Computed values

| Formula | Symmetry | Case | Theory | Remark | Eb of interstitial I to the vacancy (no ZPE, Eb > 0 for attraction) [eV] | Trapping energy of interstitial iodine at the vacancy (positive if trapping is favourable, including r2SCAN zero-point energy) [eV] |
|---|---|---|---|---|---|---|
| RuAl | Pm-3m | one I atom captured by the Al monovacancy, I next to 8 Ru and 6 Al | r2SCAN+rVV10 on rescaled r2SCAN geometries | not checked against measurements; the lowest interstitial has a host atom off its site, which may take a high barrier to reach; the small cell strains the interstitial, raising its energy; the lone vacancy reconstructs, with one Ru atom moved from its own site to a site of Al | 8.96 | 8.96 |